PBEsol predicts that a nickel dopant on an aluminum site in D03-ordered Fe3Al (sublattice concentration 1/8) has a substitution energy of 1.13 eV.
PET-OMat-S (machine-learned potential) predicts that a sulfur dopant on a bromine site (1-fold site) in Rb2TeBr6 (I4/m) (sublattice concentration 1/24) has a substitution energy of 1.83 eV.
r2SCAN predicts that a sulfur dopant on a nitrogen site in ThCdNAs (R-3m) (sublattice concentration 1/8) has a substitution energy of 0.35 eV.
rev-vdW-DF2 gives a gold dopant on a silver site in SrAgO2 (P4/mmm) (sublattice concentration 1/8) a substitution energy of -0.05 eV.
HSE06 predicts that a lead dopant on a silver site (site 1 of 3) in Pd2Ag5 (C2/m) (sublattice concentration 1/20) (remark: doubtful: it includes the strain energy of another functional's geometry) has a substitution energy of -0.18 eV.
r2SCAN+rVV10 gives a lead dopant on a molybdenum site in alpha-MoTe2 (sublattice concentration 1/8) (remark: doubtful) a substitution energy of 3.52 eV.
PBEsol predicts that a calcium dopant on a gallium site in SC16 GaAs (sublattice concentration 1/16) has a substitution energy of -0.67 eV.
PET-OMat-S (machine-learned potential) gives a germanium dopant on a bismuth site (site 2 of 2) in Bi3Se4 (R-3m) (sublattice concentration 1/12) (remark: doubtful: it includes the strain energy of another functional's geometry) a substitution energy of -0.19 eV.
r2SCAN+rVV10 predicts that an iodine dopant on a chlorine site in K4MnCl6 (Im-3m) (sublattice concentration 1/18) (remark: doubtful: this method may have relaxed the cell to another structure than the given one) has a substitution energy of 0.75 eV.
HSE06 predicts that an iridium dopant on a zinc site in ZnMoO4 (P2/c) (sublattice concentration 1/4) (remark: doubtful: it includes the strain energy of another functional's geometry) has a substitution energy of 3.47 eV.
PBEsol predicts that a lead dopant on a tin site in Pd9NiSn2 (P4/mmm) (sublattice concentration 1/4) (remark: doubtful) has a substitution energy of 1.06 eV.
rev-vdW-DF2 predicts that a strontium dopant on a calcium site in BaCaIr2N2 (P-4m2) (sublattice concentration 1/4) (remark: doubtful: it includes the strain energy of another functional's geometry) has a substitution energy of 0.34 eV.
SevenNet-l3i5 (machine-learned potential) gives a sulfur dopant on an antimony site (site 3 of 3) in In6AsSb5 (P-1) (sublattice concentration 1/10) a substitution energy of -0.92 eV.
rMS-RPBEl gives a gold dopant on a nickel site (next to 2 Co, 3 Ni and 6 Si) in Co3Ni3Si4 (Pmm2) (sublattice concentration 1/12) (remark: doubtful: it includes the strain energy of another functional's geometry) a substitution energy of 0.91 eV.
optB88-vdW gives Pb substituting for Li in LiCuAl2Se4 (I-4) (1 in 8) (remark: doubtful: it includes the strain energy of another functional's geometry) a substitution energy of 4.21 eV.
optB88-vdW predicts that an iodine dopant on a selenium site (site 1 of 2) in ordered PbS0.25Se0.75 (Cmmm) (sublattice concentration 1/12) (remark: doubtful: it includes the strain energy of another functional's geometry) has a substitution energy of 0.33 eV.
PET-MAD-S 1.6 (machine-learned potential) gives a germanium dopant on a silicon site (site 2 of 5) in ordered Sn0.2Si0.8 (Cm) (sublattice concentration 1/24) a substitution energy of -0.02 eV.
PET-OMat-S (machine-learned potential) predicts that a tin dopant on a zinc site in CaZnIn5 (P4/mmm) (sublattice concentration 1/4) (remark: doubtful: it relaxed to a cell whose proportions differ from the given one's by over 8%) has a substitution energy of 0.36 eV.
r2SCAN+rVV10 predicts that a silver dopant on a nickel site (next to 12 Ni) in CrNi7 (Fm-3m) (sublattice concentration 1/28) (remark: doubtful: it includes the strain energy of another functional's geometry) has a substitution energy of 1.11 eV.
r2SCAN gives Ag substituting for Cu (site 3 of 4) in MgY3Cu8 (Cm) (1 in 24) a substitution energy of 0.15 eV.
rVV10 gives a bismuth dopant on a molybdenum site (site 4 of 4) in ordered MoS1.5Te0.5 (Pmm2) (sublattice concentration 1/8) a substitution energy of 4.65 eV.
PET-MAD-S 1.6 (machine-learned potential) predicts that Pb substituting for Ga in MgIr4Zn2Ga (P4/mmm) (1 in 4) has a substitution energy of 2.29 eV.
r2SCAN+SOC gives a tantalum dopant on a hafnium site (site 2 of 2) in HfAs (R3m) (sublattice concentration 1/14) (remark: doubtful: it includes the strain energy of another functional's geometry) a substitution energy of 1.69 eV.
PET-MAD-S 1.6 (machine-learned potential) gives a cadmium dopant on a tin site in Ti3Sn (Pm-3m) (sublattice concentration 1/8) a substitution energy of 1.49 eV.